DFT results

[hybrid DFT (HSE06)] Cu2HgSiTe3Se (Cm), interstitial H: E(-/+) - E_VBM = 0.46 eV, E_CBM - E(-/+) = 0.25 eV